First-principles data

Crystal, Symmetry, Case, Method, Remark, Result
Ge2Ni3PtSi2, Pm, +2% uniaxial strain along [001], MACE-MPA-0 (machine-learned potential), -, "energy relative to the unstrained cell 1.834 meV/atom; uniaxial stress, positive in tension 2.170 GPa"
gamma-N3Nb4, -, +3% biaxial strain in the (001) plane, SevenNet-0 (machine-learned potential), -, "energy relative to the unstrained cell 27.67 meV/atom; mean in-plane stress, positive in tension 11.95 GPa"
NiCu4, R-3m, +1.2% shear strain between [1-100] and [0001], EAM (force field), -, energy relative to the unstrained cell 0.247 meV/atom; shear stress 0.564 GPa
In5NAs4, R3m, +6.75% shear strain between [0001] and [1-100], GFN1-xTB (tight binding), "doubtful: the cells may differ in a second way, such as a distortion that only some of them made, so their differences needn't come from the stated change", energy relative to the unstrained cell 1.601 meV/atom; shear stress 0.584 GPa
Ba3In2O6, I4/mmm, -2.4% uniaxial strain along [001], MACE-MPA-0 (machine-learned potential), -, "energy relative to the unstrained cell 3.841 meV/atom; uniaxial stress, positive in tension -2.855 GPa"
Al3As2Sb, P3m1, +1.5% uniaxial strain along [0001], r²SCAN+D3(BJ), -, "energy relative to the unstrained cell 2.183 meV/atom; uniaxial stress, positive in tension 1.889 GPa"
ordered Ga0.5Al0.5Sb, R3m, +1% biaxial strain in the (0001) plane, GGA-PBE, -, "energy relative to the unstrained cell 1.832 meV/atom; mean in-plane stress, positive in tension 0.998 GPa"
AlCu, P-6m2, "+2.4% biaxial strain in the (0001) plane, other dimensions held", EAM (force field), doubtful: it relaxed to a cell whose proportions differ from the given one's by over 8%, "energy relative to the unstrained cell 11.62 meV/atom; mean in-plane stress, positive in tension 5.348 GPa"
GaAlNP, Pmm2, +0.5% uniaxial strain along [100], LDA, doubtful: it includes the strain energy of another functional's geometry, energy relative to the unstrained cell 1.527 meV/atom
Hf2Se5TeZr, Cm, "+3% biaxial strain in the (100) plane, other dimensions held", PBE+D3(BJ), -, "energy relative to the unstrained cell 11.28 meV/atom; mean in-plane stress, positive in tension 2.372 GPa"
Bi2SeTe2, R-3m, "-4.5% biaxial strain in the (0001) plane, other dimensions held", GFN1-xTB (tight binding), -, "energy relative to the unstrained cell 59.12 meV/atom; mean in-plane stress, positive in tension -8.329 GPa"
AlInO3, Cm, "+2% biaxial strain in the (010) plane, other dimensions held", MACE-MPA-0 (machine-learned potential), -, "energy relative to the unstrained cell 8.535 meV/atom; mean in-plane stress, positive in tension 5.584 GPa"
SrTaNb2O6, Amm2, -0.8% uniaxial strain along [001], SevenNet-l3i5 (machine-learned potential), -, "energy relative to the unstrained cell 0.531 meV/atom; uniaxial stress, positive in tension -1.626 GPa"
CuAu-ordered GaP0.5As0.5, -, +0.8% biaxial strain in the (001) plane, GFN1-xTB (tight binding), -, "energy relative to the unstrained cell 0.838 meV/atom; mean in-plane stress, positive in tension 0.733 GPa"
ordered Sn0.75Si0.25, P-4m2, -4.5% biaxial strain in the (100) plane, PBE+SOC, -, "energy relative to the unstrained cell 38.18 meV/atom; mean in-plane stress, positive in tension -4.224 GPa"
Cd2Te3Zn, I-4m2, -2% biaxial strain in the (001) plane, Stillinger-Weber (force field), -, "energy relative to the unstrained cell 5.712 meV/atom; mean in-plane stress, positive in tension -1.442 GPa"
Co3Li4O8Ta, R-3m, -1.5% uniaxial strain along [0001], CHGNet 0.3.0+D3(BJ) (machine-learned potential), -, "energy relative to the unstrained cell 0.571 meV/atom; uniaxial stress, positive in tension -1.395 GPa"
Mg3MnO4, C2/m, "+1.5% uniaxial strain along [001], other dimensions held", PET-OMat-S (machine-learned potential), -, "energy relative to the unstrained cell 2.014 meV/atom; uniaxial stress, positive in tension 4.184 GPa"
GaMnOsPt, R3m, "+4.5% uniaxial strain along [0001], other dimensions held", PET-OMat-S (machine-learned potential), -, "energy relative to the unstrained cell 27.11 meV/atom; uniaxial stress, positive in tension 12.55 GPa"
thallium bismuth diselenide, R-3m, "+2% biaxial strain in the (0001) plane, other dimensions held", SevenNet-l3i5 (machine-learned potential), -, "energy relative to the unstrained cell 5.706 meV/atom; mean in-plane stress, positive in tension 1.433 GPa"
ordered Mg0.5Zn0.5O, P3m1, "-1.5% uniaxial strain along [1-100], other dimensions held", rigid-ion Morse (force field), -, "energy relative to the unstrained cell 1.602 meV/atom; uniaxial stress, positive in tension -2.906 GPa"
CoCu2Ni2, R3m, +1% biaxial strain in the (0001) plane, EAM (force field), -, "energy relative to the unstrained cell 2.225 meV/atom; mean in-plane stress, positive in tension 3.054 GPa"
AlGa4InP6, R3, +2% biaxial strain in the (0001) plane, GFN1-xTB (tight binding), -, "energy relative to the unstrained cell 8.463 meV/atom; mean in-plane stress, positive in tension 2.870 GPa"
CaO6SrTi2, I-42m, +3% shear strain between [100] and [001], GGA-PBEsol, -, energy relative to the unstrained cell 1.857 meV/atom; shear stress 2.923 GPa